aqueous cleavage of the Hf-N bond of Hf(NH2)3-NHHf(NH2)3 (a cluster model of a nitrogen-rich nitride of Hf) by water, hydrolysis in pure H₂O, 3 explicit waters in addition to the reactants by ωB97M-V/SMD//B3LYP-D4 (remark: this method missed its lab check; includes the metal's uptake of water; the metal may hold too few waters; forms with a further bridge, which can be much lower, were left out) → electronic energy of the reactant complex relative to the separated reactants -502.9 kJ/mol, electronic energy of the transition state relative to the separated reactants (Hf-N breaks) -448.5 kJ/mol, electronic energy of the product complex relative to the separated reactants -458.7 kJ/mol
amorphous Ga2O3 (a-Ga2O3), Ga atom (neighbours O at 1.86, 1.92, 1.93 and 2.07 Å; H at 1.62 Å; nearest metal Ga at 2.95 Å; 1.62 Å from the defect) at an O vacancy holding one H (charge +1; as H on metal; the missing O was bonded to 3 Ga; nearest metals Ga at 1.7 Å, Ga at 2.0 Å, Ga at 2.0 Å, Ga at 2.9 Å and Ga at 3.1 Å) by HSE06 on r²SCAN geometries (remark: such values missed their lab check; a learned potential made the glass) → quadrupole coupling C_Q of ⁷¹Ga -13.6 MHz, field-gradient asymmetry η 0.45
short-circuited SrRuO3/BaTiO3/SrRuO3 (001) capacitor with a tetragonal P4mm film and RuO2-terminated electrodes, 9 cation planes thick, ending in BaO, cubic perovskite SrRuO3 strained to fit the film, abrupt single-domain model, polarity named as it started, at the interface that the polarization points away from by r²SCAN+rVV10 (remark: not checked against measurements; the film lost most of its polarization as it relaxed) → distance from the film's outermost cations to the electrode's first plane 2.02 Å, buckling of the electrode's first plane 0.07 Å, Bader charge of the nearer half of the electrode -1.38 e/nm², mean Bader charge of the film's outermost O -1.19 e, greatest height of the film's O beyond its outermost cations -0.03 Å
SnO2 (P42/mnm) at a substitutional Cl doping level of 8.6×10²⁰/cm³ (1.56% of O positions), neutral dopants in a periodic supercell, undoped r2SCAN lattice parameters, C2v site symmetry, without SOC by TASK on r²SCAN geometries (remark: the same calculation in HSE06 missed its lab check; another form is close in energy, and other methods may prefer it) → calculated change in the band gap on doping (between the host-like band edges) -0.021 eV